Computed values

AlIr₂O₆ in #136, (110) surface plane
functional: PET-MAD, on structures that it relaxed and DFT didn't
remark: on (110), O next to Ir, H to O
H₂O dissociation final-state energy E_FS (adjacent fragments, ML potential energies and geometries): -2.29 eV

Ba₃Nb₄O₁₂ in #229, (100) surface plane
functional: PET-MAD, on structures that it relaxed and DFT didn't
remark: on the Ba3O4 side of (100), O next to Ba, H to O
H₂O dissociation final-state energy E_FS (adjacent fragments, ML potential energies and geometries): -0.90 eV